Computed values

Formula, Symmetry, Case, Theory, Result
IrCo2NiGa4, "R-3m, no. 166", -, r2SCAN+rVV10, DOS within ~0.2 eV of E_F 0.247 states/eV per atom; spin polarization near the Fermi level 11.34 %; maximum local spin moment 1.098 Bohr magnetons
SrIrBN, "P4/nmm, no. 129", "(100) surface, 5.6 Å film", optB88-vdW, DOS within ~0.2 eV of E_F 0.358 states/eV per atom
AuSn5Sb4, "I4/mmm, no. 139", -, PBEsol, DOS within ~0.2 eV of E_F 0.539 states/eV per atom
Sc4BBi2, I4/mmm, "(001) surface, 15.0 Å film", PBEsol, DOS within ~0.2 eV of E_F 0.729 states/eV per atom